With ωB97M-V//ωB97X-D3(BJ), we obtain for gaseous TiCpBr3 (name: tribromo(cyclopentadienyl)titanium) a contribution of titanium 3d atomic orbitals to the molecular orbital holding the excess electron in the relaxed anion of 73 %, a contribution of bromine 4p atomic orbitals to the molecular orbital holding the excess electron in the relaxed anion of 17 %, a contribution of carbon 2p atomic orbitals to the molecular orbital holding the excess electron in the relaxed anion of 4 %, a share of the attached electron's orbital in the relaxed anion not accounted for by the isolated atoms' occupied shells of 6 % and an RMS orbital radius of the additional electron in the relaxed negative ion of 1.5 angstrom.
Calculations on gaseous TiCp2Me (name: bis(cyclopentadienyl)(methyl)titanium) with ωB97M-V//ωB97X-D3(BJ) yield a contribution of titanium 3d atomic orbitals to the molecular orbital holding the excess electron in the relaxed anion of 80 %, a contribution of carbon 2p atomic orbitals to the molecular orbital holding the excess electron in the relaxed anion of 15 % and an RMS orbital radius of the additional electron in the relaxed negative ion of 1.5 angstrom.